cubic Fe1 Ru1 (Pm-3m, cubic) / LAK / DOS near E_F (about ±0.2 eV) 0.979 states/eV per atom / mean magnitude of the group velocity on the Fermi surface 2.959 10⁵ m/s / degree of spin polarisation around E_F 84.90 % / highest spin moment of any atom 3.222 μB